Calculated properties

DFT (LDA) predicts that rhombohedral SnCdSSe (R3m) (on the lattice of SnGeSSe) (remark: doubtful: it relaxed to a cell whose proportions differ from the given one's by over 8%) has an electronic density of states near the Fermi level (within about 0.2 eV) of 0.098 states/eV per atom.
revPBE+D3(BJ) predicts that a two-dimensional crystal of Sn3ZnO4 (+4.5% biaxial strain in its plane) (remark: doubtful) has an electron affinity of 2.6 eV.